First-principles data

[HSE06] monoclinic Ca5SnBr12 in C2/m: calculated Eg (with SOC) = 4.08 eV
[r2SCAN] ScZnInSn in Pmmm: bulk resistivity times mean free path along the axis where the product is largest = 12.0 ×10⁻¹⁶ Ω m²
[r²SCAN shifted to the HSE06 gap] tetragonal NaYbMo2O8 in I-4: long-wavelength refractive index = 1.97, ε∞ = 3.89, index of refraction at 589 nm = 2.00, long-wavelength refractive-index anisotropy = 0.061, double refraction for 589 nm light = 0.064, Vd = 44
[GW (G0W0@r²SCAN)] rhombohedral K2Sn(OH)6 in R-3: calculated bandgap energy = 7.18 eV
[r²SCAN+U] MnSb2O6Te in C2/c: V/N = 15.0 Å³/atom
[r2SCAN] orthorhombic Nb6WIr in Amm2: average Bader volume per Nb atom = 15.6 Å^3, average Bader volume per W atom = 20.1 Å^3, average Bader volume per Ir atom = 22.9 Å^3
[r2SCAN] Mg14CdZnO16 in Pmmm: average net Bader charge per Mg atom = 1.75 e, average net Bader charge per Cd atom = 1.23 e, average net Bader charge per Zn atom = 1.30 e, average net Bader charge per O atom = -1.69 e
[r²SCAN+rVV10 shifted to the HSE06 gap] triclinic C12H11Br2HgN3O2 in P-1: refractive index at 589 nm in a direction 37° from the a axis = 1.73, real part of the refractive index at 589 nm with the electric field 21° off the b axis = 2.05, refractive index at 589 nm at 31° to the c axis = 2.12